{"compound": "Cl-doped asymmetric (10 -6 -4 1)/(8 -6 -2 -9) grain boundary (70°) in hcp Ru", "system": "lowest arrangement found, 1.99 solute atoms per nm²", "method": "DFT-PBEsol", "remark": "not checked against measurements; the solute changed the boundary's structure", "mean E_seg per solute from the lowest-energy site in bulk Ru, negative if bound [eV]": -3.25}